Simulation summary

## single Co adatom on Cu(100) with Si in a quarter of its top layer
r2SCAN+rVV10 results
remark: the adatom is metastable, as it's lower once it enters or rearranges the surface; the added element's arrangement is assumed
d_min(adatom–Si) at the lowest-energy adsorption site: 2.27 angstrom
had at the global-minimum site (zero at the clean surface's outermost atom): 1.47 angstrom
Bader charge q in the most favorable site: 0.04 e
absolute Hirshfeld spin moment of the adatom at its most stable site: 2.02 Bohr magnetons